| compound | space group | measured | functional | result |
|---|---|---|---|---|
| Zn(IO3)2·2H2O | P-1 | Zn(IO3)2(H2O)2 (phase not stated): density = 4.223 g/cm³ (298 K) | r2SCAN+rVV10 | density 4.45 g/cm³; energy above competing phases -6 meV/atom; cohesive energy 3.29 eV/atom |
| BaGe3 | P63/mmc | - | r²SCAN | density 5.66 g/cm³; energy above competing phases 83 meV/atom; cohesive energy 3.81 eV/atom; states at Fermi level 0.34 per eV per atom |